Computed values

According to MACE-MPA-0 (machine-learned potential), Ga₂Al₂Fe₇ (P6̄m2, No. 187) has a shear modulus (Hill average) of 49.60 GPa, a Young's modulus (Hill average) of 132.3 GPa, an elastic constant C11 of 235.6 GPa, an elastic constant C12 of 140.7 GPa, an elastic constant C13 of 48.24 GPa and an elastic constant C33 of 253.6 GPa.